When cubic lanthanum nitride LaN₂ (space group Fm-3m, cubic) is calculated with r²SCAN, the electronic DOS in a window of about ±0.2 eV centered on the Fermi energy is 1.393 states/eV per atom and the avg. Fermi velocity vF is 3.020 10⁵ m/s. We ran HSE12s on a (11-20) film of Pd2AsTe (about 8 Å thick, with S for the outermost Te) (remark: doubtful) and found that its electronic DOS in a window of about ±0.2 eV centered on the Fermi energy is 0.322 states/eV per atom. When orthorhombic gallium aluminum antimonide GaAlSb₂ (space group Pca2₁, orthorhombic) is calculated with r²SCAN, the a-axis length is 7.538 angstrom, the lattice constant b is 7.538 angstrom, the unit-cell parameter c is 7.533 angstrom, the calculated density is 5.280 g cm⁻³, the average nearest-neighbor distance is 2.632 angstrom and the shortest interatomic distance is 2.624 angstrom. We ran r²SCAN on monoclinic hafnium niobium vanadium nitride Hf₂NbVN₄ (space group Cm, monoclinic) and found that its electronic DOS in a window of about ±0.4 eV centered on the Fermi energy is 0.248 states/eV per atom. When Zn_{Al} in cubic titanium aluminum carbide Ti₃AlC (space group Pm-3m, cubic) (substituted fraction x = 1/8) is calculated with LDA (remark: doubtful: it includes the strain energy of another functional's geometry), the energy of substitution is 0.47 eV. When Br_{O} (3-fold site) in monoclinic LuSeO₃F (space group P2₁/m, monoclinic) (substituted fraction x = 1/12) is calculated with GGA-PBEsol, the total spin moment per cell is 1 Bohr magnetons. When Mg3ZnPt6Si2 (space group R3m) is calculated with LDA (remark: doubtful: it includes the strain energy of another functional's geometry), the enthalpy of formation is -0.75 eV atom⁻¹. When O_{N} (next to 3 Ta and 3 Ti) in trigonal titanium tantalum aluminum nitride Ti₃TaAl₂N₂ (space group P3m1, trigonal) (substituted fraction x = 1/8) is calculated with mBEEF (remark: doubtful: it includes the strain energy of another functional's geometry), the energy of substitution is -0.70 eV. We ran LDA on monoclinic gallium aluminum arsenide Ga₂AlAs₃ (space group C2, monoclinic) and found that its conduction-band effective mass is 0.06 m_e. When Zr2CoSi (space group Pmc21) is calculated with MS-PBEl (remark: doubtful: it includes the strain energy of another functional's geometry), the enthalpy of formation is -0.63 eV atom⁻¹. When Cu2CdGeS4 (space group I-42m) is calculated with PET-OMat-S+D3(BJ) (machine-learned potential), the modulus of rigidity (Hill average) is 25.88 GPa, the Young's modulus (Voigt–Reuss–Hill average) is 69.98 GPa, the second-order elastic constant C11 is 103.3 GPa, the second-order elastic constant C12 is 73.63 GPa, the second-order elastic constant C13 is 67.67 GPa and the second-order elastic constant C33 is 89.35 GPa. When Cu substituting for Au (site 1 of 3) in Ca2MgAu4Ga3 (space group P-4m2) (1 in 16) is calculated with HSE, the electronic DOS in a window of about ±0.4 eV centered on the Fermi energy is 0.395 states/eV per atom. We ran r2SCAN+rVV10 on Zr_{V} (next to 3 Ge and 7 Si) in orthorhombic V₂Mo₂Ge₃Si₅ (space group Amm2, orthorhombic) (substituted fraction x = 1/6) and found that its energy of substitution is 0.47 eV. We ran PET-OMat-S (machine-learned potential) on orthorhombic SnSi₄C₃Ge₂ (space group Imm2, orthorhombic) (remark: doubtful: it includes the strain energy of another functional's geometry) and found that its enthalpy of formation is 0.25 eV atom⁻¹. When V_{Y}⁰ (site 1 of 2) in tetragonal Y-Pd-Ag compound Y₃Pd₁₂Ag (space group P4/mmm, tetragonal) (cell size N_atoms = 32) is calculated with TM, the electronic DOS in a window of about ±0.4 eV centered on the Fermi energy is 0.862 states/eV per atom. We ran r²SCAN on monoclinic Sc₃As₂Te (space group C2/m, monoclinic) and found that its compression modulus is 82 GPa.